{"formula": "triclinic Cd₆Cs₄OS₇", "sg": "P1, #1", "xc": "r2SCANh", "total magnetic moment per atom [μB per atom]": 0.00}
{"formula": "Mn15O16", "sg": "I41/amd", "xc": "r2SCAN+U", "formation energy [eV atom⁻¹]": -1.98}
{"formula": "FeNi2Te", "sg": "Amm2", "xc": "r²SCAN", "cell volume per atom [A^3/atom]": 15.3}
{"formula": "tetragonal Ba₂In₄O₃Sc₆Y₂", "sg": "I-4m2, #119", "xc": "r²SCAN", "remark": "the magnetic order is undecided", "total magnetic moment per atom [μB per atom]": 0.05}
{"formula": "cubic spinel Ga₂O₄Zn", "xc": "r2SCAN+rVV10", "total magnetic moment per atom [μB per atom]": 0.00}
{"formula": "monoclinic CaO₅Si₂", "case": "element: Si", "xc": "r2SCAN, initial state alone", "average Si 2p3/2 binding energy in the initial-state approximation [eV]": 98.44, "largest initial-state Si 2p3/2 core-level shift between any two sites [eV]": 1.03}
{"formula": "Li3Ca2PN4", "sg": "P21", "xc": "DD-RSH-CAM", "calculated band gap [eV]": 4.57}
{"formula": "rhombohedral Au₇C₄Ta₆", "sg": "R3m, #160", "xc": "r²SCAN", "total magnetic moment per atom [μB per atom]": 0.00}
{"formula": "tetragonal CoLaN₂", "sg": "P4/nmm, #129", "xc": "r²SCAN", "largest atom-resolved magnetic moment [Bohr magnetons]": 1.85, "magnetic polarization J [T]": 0.00, "modulus of the electron spin polarization P(EF) [%]": 0.00, "magnetic energy difference ΔE = E_other − EFM (lowest-energy other order) [meV per magnetic atom]": -70}
{"formula": "cubic CoGa₇Sb₈", "sg": "F-43m, #216", "xc": "r2SCAN+rVV10", "crystal density [g/cm^3]": 5.65, "E_hull (compound itself excluded from the hull) [meV per atom]": 92, "E_coh per atom [eV atom⁻¹]": 3.14, "density of states at the Fermi energy [per eV per atom]": 0.13}
{"formula": "monoclinic LiZn₇Zr₄", "sg": "P2/m, #10", "xc": "r²SCAN", "mean formation energy of a set of vacancies [eV]": 1.73}
{"formula": "triclinic AlF₈LiSn", "sg": "P-1, #2", "xc": "r²SCAN", "formation energy [eV atom⁻¹]": -3.17}
{"formula": "orthorhombic CuGeO₃", "sg": "Pmma, #51", "xc": "HSE", "formation energy [eV atom⁻¹]": -1.33}
{"formula": "orthorhombic As₂HgMg₂", "sg": "Ibca, #73", "xc": "r²SCAN", "cell volume per atom [A^3/atom]": 24.4}
{"formula": "tetragonal ordered Cd₀.₅Zn₀.₅P₂", "sg": "P4₁, #76", "xc": "r2SCAN+rVV10", "cell volume per atom [A^3/atom]": 21.2}
{"formula": "Mg4Ti3O10", "sg": "C2/c", "xc": "HSE", "formation energy [eV atom⁻¹]": -3.03}
{"formula": "tetragonal Ru₃Ta₂Te", "sg": "I4/mmm, #139", "xc": "r²SCAN", "formation energy [eV atom⁻¹]": -0.32}
{"formula": "K2BaB3CN2", "sg": "C2", "case": "(001) surface", "xc": "r2SCAN+rVV10", "surface energy σ [J/m²]": 0.26}
{"formula": "CuAu3Be4", "sg": "R3", "xc": "r²SCAN", "total magnetic moment per atom [μB per atom]": 0.00}
{"formula": "PtAg2", "sg": "Immm", "case": "(010) surface", "xc": "r2SCAN+rVV10", "WF [eV]": 4.42}
{"formula": "antiperovskite Mg₃NSb", "xc": "r2SCAN+rVV10", "crystal density [g/cm^3]": 4.26, "E_hull (compound itself excluded from the hull) [meV per atom]": -57, "E_coh per atom [eV atom⁻¹]": 3.39}
{"formula": "KNa2Sc4Cu5Sn5", "sg": "P3m1", "xc": "r2SCAN+rVV10", "crystal density [g/cm^3]": 4.88, "E_hull (compound itself excluded from the hull) [meV per atom]": 69, "E_coh per atom [eV atom⁻¹]": 3.84, "density of states at the Fermi energy [per eV per atom]": 0.38}
{"formula": "monoclinic As₈CaCo₃O₁₆", "sg": "P2/m, #10", "xc": "r²SCAN", "B0 [GPa]": 59}
{"formula": "tetragonal Cd₂GeTe₄", "sg": "I-4, #82", "xc": "HSE", "calculated minimum direct energy gap [eV]": 1.29, "bandgap calculated with spin–orbit coupling (SOC) [eV]": 1.00}